Calculated properties

According to GAM, the neutral point defect Br_Sb in Ca₃SbBr₃ (Pm3̄m) (supercell size: 28 atoms) (remark: doubtful) has a net spin moment of the cell of 0.295 μB and a largest spin moment on one atom of 0.010 μB.
At the PET-OMat-S (machine-learned potential) level, the (100) surface of Cs4TeHI (I4mm) (8.5 Å film) shows a surface energy of 0.16 J/m2.
At the GGA-PBEsol level, MnPd9Au2 (P4/mmm) shows a density of states within about 0.4 eV of the Fermi level of 1.121 states/eV per atom and a largest spin moment on one atom of 3.906 μB.
At the HLE16 level, the (10-10) surface of Al3As2Sb (P63mc) (7.1 Å film) shows an ionization potential of 6.06 eV.
At the r²SCAN+rVV10 level, the point defect Sr_K in RbKZnGe (Amm2) (site fraction 1/8) shows a calculated widest gap near the Fermi level of 0.432 eV and a calculated gap between filled and empty levels of 0.000 eV.
According to SevenNet-0 (machine-learned potential), a neutral La-on-In antisite in LaY2InO (P4/mmm) (30-atom cell, from the pure elements) has a formation energy of 1.85 eV.
At the HISS level, Ti3Al (P63/mmc) shows a calculated gap between filled and empty levels of 0.000 eV.
At the TM level, Sr₂Au₄Ge₃As (P4̄m2) shows a density of states within about 0.4 eV of the Fermi level of 0.390 states/eV per atom.